Simulation summary

1. B₂NP [P3m1, No. 156]: GGA-PBE hole effective mass (harmonic mean over directions) 0.325 mₑ, VRH shear modulus G 185.3 GPa, Young's modulus (Voigt–Reuss–Hill average) 431.4 GPa, elastic stiffness c11 444.1 GPa, elastic stiffness c12 94.30 GPa